DFT results

r2SCAN predicts that Co2Ge3S8 [I-4] has a magnetization M of 0.00 μ_B/atom.

HSE06 gives LiYZrO₄ [Pmc2₁] a calculated direct gap Eg^dir of 5.71 eV.